GaS in R-3m, 2D slab, 1L | HSE06@PBE | IP: 6.8 eV; vs experiment: GaS (P63/mmc): ionisation energy 6.5 eV
marcasite CrSb2(001), 4.7 Å slab | DFT-PBE (remark: not the ground state) | magnetic moment per atom: 1.1 μ_B/atom
ordered Mg0.2Cd0.8Se in Cm, neutral selenium vacancy (VSe) (site 1 of 5), 30 atoms per supercell, pure elements as reference | DFT-PBE | defect formation energy: 2.9 eV
Sc5Si3 in P63/mcm | TPSS | electronic density of states near the Fermi level (within about 0.4 eV): 0.657 states/eV per atom